Within r2SCAN+rVV10, C2H3N (P21/c) is found to have an electric field gradient V_zz at N of -7.52 ×10²¹ V/m², a N-site field-gradient asymmetry parameter of 0.02, a magnitude of the N quadrupole coupling constant of 3.71 MHz and a max. NQR freq. (N) of 2.80 MHz. Within r2SCAN, Zr4Ru3Cu (Pmmm) is found to have an electric field gradient V_zz at Cu of -0.88 ×10²¹ V/m², a Cu-site field-gradient asymmetry parameter of 0.09, a magnitude of the Cu quadrupole coupling constant of 4.69 MHz and a max. NQR freq. (Cu) of 2.35 MHz. HfPd9Ga2 (P4/mmm) was studied in r2SCAN, where its electric field gradient V_zz at Hf equals -0.65 ×10²¹ V/m², its Hf-site field-gradient asymmetry parameter equals 0.00, its magnitude of the Hf quadrupole coupling constant equals 52.9 MHz, its max. NQR freq. (Hf) equals 11.3 MHz, its electric field gradient V_zz at Ga equals 0.25 ×10²¹ V/m² and its Ga-site field-gradient asymmetry parameter equals 0.00. Within r2SCAN, AgGa6Sn (P-1) is found to have an electric field gradient V_zz at Ag of -5.40 ×10²¹ V/m², an Ag-site field-gradient asymmetry parameter of 0.17, an electric field gradient V_zz at Sn of -12.8 ×10²¹ V/m² and a Sn-site field-gradient asymmetry parameter of 0.19. Within r2SCAN, Hf2AlSi3 (Amm2) is found to have an electric field gradient V_zz at Al of -1.61 ×10²¹ V/m², an Al-site field-gradient asymmetry parameter of 0.02, a magnitude of the Al quadrupole coupling constant of 5.70 MHz and a max. NQR freq. (Al) of 1.71 MHz. Within r2SCAN, NaCuZrSe3 (Pnma) is found to have an electric field gradient V_zz at Na of 0.45 ×10²¹ V/m², a Na-site field-gradient asymmetry parameter of 0.01, a magnitude of the Na quadrupole coupling constant of 1.13 MHz, a max. NQR freq. (Na) of 0.564 MHz, an electric field gradient V_zz at Cu of 2.03 ×10²¹ V/m² and a Cu-site field-gradient asymmetry parameter of 0.20. ZrTaRh2 (Amm2) was studied in r2SCAN, where its electric field gradient V_zz at Zr equals 5.42 ×10²¹ V/m², its Zr-site field-gradient asymmetry parameter equals 0.26, its magnitude of the Zr quadrupole coupling constant equals 23.1 MHz, its max. NQR freq. (Zr) equals 6.83 MHz, its electric field gradient V_zz at Ta equals 3.60 ×10²¹ V/m² and its Ta-site field-gradient asymmetry parameter equals 0.77. Within r2SCAN, La3Ag2Sn4 (C2/m) is found to have an electric field gradient V_zz at Ag of 3.14 ×10²¹ V/m² and an Ag-site field-gradient asymmetry parameter of 0.09. Within r2SCAN+U+rVV10, KCaTiCl6 (C2/c) is found to have an electric field gradient V_zz at K of -0.37 ×10²¹ V/m², a K-site field-gradient asymmetry parameter of 0.59, a magnitude of the K quadrupole coupling constant of 0.532 MHz, a max. NQR freq. (K) of 0.281 MHz, an electric field gradient V_zz at Ca of 1.02 ×10²¹ V/m² and a Ca-site field-gradient asymmetry parameter of 0.23. Within r2SCAN, ScZrGa6 (P4/mmm) is found to have an electric field gradient V_zz at Sc of -0.27 ×10²¹ V/m², a Sc-site field-gradient asymmetry parameter of 0.00, a magnitude of the Sc quadrupole coupling constant of 1.43 MHz, a max. NQR freq. (Sc) of 0.307 MHz, an electric field gradient V_zz at Zr of 0.37 ×10²¹ V/m² and a Zr-site field-gradient asymmetry parameter of 0.00. Within r2SCAN+rVV10, Cs2LiGdAt6 (Fm-3m) is found to have an electric field gradient V_zz at Cs of 0.00 ×10²¹ V/m², an electric field gradient V_zz at Li of 0.00 ×10²¹ V/m², an electric field gradient V_zz at Gd of 0.00 ×10²¹ V/m², an electric field gradient V_zz at At of 32.8 ×10²¹ V/m² and an At-site field-gradient asymmetry parameter of 0.00. Within r2SCAN, CaScAgAu (P4mm) is found to have an electric field gradient V_zz at Ca of -1.94 ×10²¹ V/m², a Ca-site field-gradient asymmetry parameter of 0.00, a magnitude of the Ca quadrupole coupling constant of 1.91 MHz, a max. NQR freq. (Ca) of 0.410 MHz, an electric field gradient V_zz at Sc of 1.04 ×10²¹ V/m² and a Sc-site field-gradient asymmetry parameter of 0.00. Y4Pd12Al (Im-3m) was studied in r2SCAN, where its electric field gradient V_zz at Y equals -0.51 ×10²¹ V/m², its Y-site field-gradient asymmetry parameter equals 0.00 and its electric field gradient V_zz at Al equals 0.00 ×10²¹ V/m². NiSn(PO4)2 (P21/m) was studied in r2SCAN+U, where its electric field gradient V_zz at Ni equals -8.23 ×10²¹ V/m², its Ni-site field-gradient asymmetry parameter equals 0.06, its magnitude of the Ni quadrupole coupling constant equals 32.2 MHz, its max. NQR freq. (Ni) equals 16.1 MHz, its electric field gradient V_zz at Sn equals 7.16 ×10²¹ V/m² and its Sn-site field-gradient asymmetry parameter equals 1. Within r2SCAN, Y2Pd4Ga5 (Fmmm) is found to have an electric field gradient V_zz at Y of 10.6 ×10²¹ V/m², an Y-site field-gradient asymmetry parameter of 0.10, an electric field gradient V_zz at Pd of -3.02 ×10²¹ V/m², a Pd-site field-gradient asymmetry parameter of 0.76, a magnitude of the Pd quadrupole coupling constant of 48.2 MHz and a max. NQR freq. (Pd) of 13.3 MHz. Ba2GaSnSe5 (Cmc21) was studied in r2SCAN+rVV10, where its electric field gradient V_zz at Ga equals -4.23 ×10²¹ V/m², its Ga-site field-gradient asymmetry parameter equals 0.44, its magnitude of the Ga quadrupole coupling constant equals 17.5 MHz, its max. NQR freq. (Ga) equals 9.04 MHz, its electric field gradient V_zz at Sn equals -5.78 ×10²¹ V/m² and its Sn-site field-gradient asymmetry parameter equals 0.34.